Calculated properties

| formula | case | method | remark | d(Si–C) between the attacked and leaving atoms [Å] | Si–S distance (attacked atom to the molecule's S) [Å] | r(S_mol···H_transferred) [Å] | distance between the leaving-group carbon and the transferring hydrogen [Å] |
|---|---|---|---|---|---|---|---|
| hybrid organosilica glass (SiCOH) with CH2 substituted for one in four bridging oxygens (simulation cell Si32C16O48H32) | reaction Si-C + H2S → Si-SH + H-C of one molecule with one Si-C bond, one representative 1.84 Å Si–C bond, first shell of attacked Si: 3 O + 1 C, of leaving C: 2 H + 2 Si at 110°, 110° and 110° from the bond, values for the reacted structure | r²SCAN+rVV10 | the glass is a bond-switching model | 3.53 | 2.16 | 2.65 | 1.09 |